GaPNSb in #156 was studied in DFT (PBE), where its D(E) averaged from about 0.2 eV below to about 0.2 eV above EF equals 0.267 states/eV per atom and its average electron speed at the Fermi level equals 11.52 10⁵ m/s. Within LDA (VWN), InCuAgPd3 in #156 is found to have a D(E) averaged from about 0.2 eV below to about 0.2 eV above EF of 0.362 states/eV per atom. Within DFT-LDA, TiBiO3 in #99 is found to have a D(E) averaged from about 0.2 eV below to about 0.2 eV above EF of 0.542 states/eV per atom and a maximum site-projected spin moment of 0.004 μ_B. cubic perovskite BaRuO3 in Pm-3m was studied in DFT-LDA, where its D(E) averaged from about 0.2 eV below to about 0.2 eV above EF equals 0.733 states/eV per atom, its spin polarisation of the electronic states near the Fermi level equals 6.78 % and its maximum site-projected spin moment equals 0.966 μ_B.